wurtzite ZnO, Zn vacancy next to Li at the Zn position, charge -1, spin 1, about C1 symmetry, nucleus: Zn with 4 O at 1.95 to 1.97 Å, 1.97 Å from the atom with the most spin, the lower in isotropic coupling's size of 2 such
functional: r2SCAN on HSE06 geometries
⁶⁷Zn quadrupolar coupling constant CQ: 6.29 MHz
local spin population from Voronoi analysis: 0.015 electrons